DFT results

Calculations on ordered In0.5Ga0.25Al0.25O [#164] with MACE-MPA-0 (machine-learned potential) yield a lowest optical phonon at the zone centre (negative if imaginary) of 42.99 cm⁻¹.